Computed values

Calculations on Ag2Mg2In2TeSe5 in P1 with HSE06 (remark: doubtful) yield a hole effective mass (harmonic mean over directions) of 0.814 mₑ.
Calculations on ScAl2B2N5 in Imm2 with PBEsol yield a hole effective mass (harmonic mean over directions) of 1.786 mₑ, a VRH shear modulus G of 81.63 GPa, an E_VRH of 218.7 GPa, a Poisson's ratio (Hill) of 0.339 and a longitudinal sound velocity v_l (polycrystalline) of 9.796 km s⁻¹.
Calculations on LuInW2O8 in P-3m1 with MGGAC (remark: doubtful) yield a hole effective mass (harmonic mean over directions) of 5.176 mₑ.
With LDA, we obtain for Ga4AlP5 in Imm2 a hole effective mass (harmonic mean over directions) of 0.227 mₑ.
With r²SCAN+D3(BJ), we obtain for SrAlGaTe4 in I222 a hole effective mass (harmonic mean over directions) of 0.315 mₑ, a Γ-point frequency of the computational cell's topmost phonon branch of 327.7 cm^-1 and a formation energy referenced to the I422 phases of SrAl2Te4 and SrGa2Te4 of 1.484 meV per atom.
Calculations on Sc2H2IBr3 in P3m1 with r²SCAN yield a hole effective mass (harmonic mean over directions) of 1.420 mₑ.
Calculations on Na2HgSiS3Se in Cm with r²SCAN+D3(BJ)-ATM (remark: doubtful) yield a hole effective mass (harmonic mean over directions) of 1.107 mₑ.
Calculations on MgCdGe2P4 in I-4 with PBEsol yield a hole effective mass (harmonic mean over directions) of 0.244 mₑ, a VRH shear modulus G of 33.48 GPa, an E_VRH of 86.81 GPa, an elastic modulus C11 of 106.3 GPa and an elastic modulus C12 of 54.46 GPa.
Calculations on B4PN3 in Imm2 with rVV10 yield a hole effective mass (harmonic mean over directions) of 0.758 mₑ and a Γ-point frequency of the computational cell's topmost phonon branch of 1257 cm^-1.
With GLLB-SC, we obtain for Zn2CdHgS4 in P-42m a hole effective mass (harmonic mean over directions) of 0.344 mₑ.
Calculations on Cu3VSe3Te in R3m with PBEsol yield a hole effective mass (harmonic mean over directions) of 0.471 mₑ, a VRH shear modulus G of 23.41 GPa, an E_VRH of 58.90 GPa, an elastic modulus C11 of 68.21 GPa and an elastic modulus C12 of 23.24 GPa.
With HSE06, we obtain for CuHg2GaTe4 in I-4 a hole effective mass (harmonic mean over directions) of 0.111 mₑ.
Calculations on Ga3BP4 in P-4m2 with rSCAN yield a hole effective mass (harmonic mean over directions) of 0.242 mₑ.
Calculations on K2Sb2STe2Se in P1 with PBEsol yield a hole effective mass (harmonic mean over directions) of 0.430 mₑ, a VRH shear modulus G of 6.08 GPa, an E_VRH of 15.87 GPa, a Poisson's ratio (Hill) of 0.305 and a longitudinal sound velocity v_l (polycrystalline) of 2.283 km s⁻¹.
Calculations on NaLiTiF6 in P312 with mBEEF (remark: doubtful) yield a hole effective mass (harmonic mean over directions) of 3.983 mₑ.
With r²SCAN+D3(BJ)-ATM, we obtain for ordered Si1.75Ge1.25P4 in P1 (remark: doubtful) a hole effective mass (harmonic mean over directions) of 1.698 mₑ.
With r²SCAN+D3(BJ), we obtain for In2Si4O11 in P-1 (remark: doubtful) a hole effective mass (harmonic mean over directions) of 6.612 mₑ.
With PBEsol, we obtain for HgMg4SSe4 in R3m a hole effective mass (harmonic mean over directions) of 0.285 mₑ.
With rev-vdW-DF2, we obtain for Al7P4Sb3 in R3m (remark: doubtful: the gap is so narrow that the bands may be inverted) a hole effective mass (harmonic mean over directions) of 0.324 mₑ.
With AM05, we obtain for KRbSrZn2Se4 in Cm a hole effective mass (harmonic mean over directions) of 0.769 mₑ.
Calculations on LiLuS2 in I41/amd with r²SCAN yield a hole effective mass (harmonic mean over directions) of 0.564 mₑ.
Calculations on HfSnS4 in C2/c with LDA yield a hole effective mass (harmonic mean over directions) of 0.824 mₑ.
Calculations on CsRbSe in P42/mmc with mBEEF yield a hole effective mass (harmonic mean over directions) of 2.401 mₑ.
Calculations on Zn3Al3Sb2AsSe3 in Cm with PBEsol yield a hole effective mass (harmonic mean over directions) of 0.198 mₑ, a VRH shear modulus G of 29.83 GPa, an E_VRH of 76.57 GPa, a Γ-point frequency of the computational cell's topmost phonon branch of 360.0 cm^-1, a formation energy referenced to the R3m phases of ZnAlAsSe and ZnAlSbSe of 0.879 meV per atom and a Poisson's ratio (Hill) of 0.284.
With PBEsol, we obtain for ordered Ba0.5Sr0.5C2 in P-1 (remark: doubtful) a hole effective mass (harmonic mean over directions) of 3.379 mₑ.
With HSE06, we obtain for K2LaAgI6 in P-3m1 (remark: doubtful) a hole effective mass (harmonic mean over directions) of 1.255 mₑ.
Calculations on CsRbYInO4 in P2/m with mTASK yield a hole effective mass (harmonic mean over directions) of 1.217 mₑ.
Calculations on Y2ScAlS6 in R3 with TM yield a hole effective mass (harmonic mean over directions) of 0.536 mₑ.
With r²SCAN, we obtain for Ba2MgS2Cl2 in I4/mmm a hole effective mass (harmonic mean over directions) of 0.804 mₑ.
With vdW-DF2, we obtain for TaSbO5 in P4/nmm (remark: doubtful) a hole effective mass (harmonic mean over directions) of 2.886 mₑ.
Calculations on AgGaP2Se6 in C2 with HSE06+D3(BJ) yield a hole effective mass (harmonic mean over directions) of 0.546 mₑ, a VRH shear modulus G of 19.80 GPa, an E_VRH of 50.22 GPa, a Γ-point frequency of the computational cell's topmost phonon branch of 497.3 cm^-1 and a Poisson's ratio (Hill) of 0.268.
Calculations on Mg2Zn3S4Se in I-4m2 with r²SCAN yield a hole effective mass (harmonic mean over directions) of 0.533 mₑ.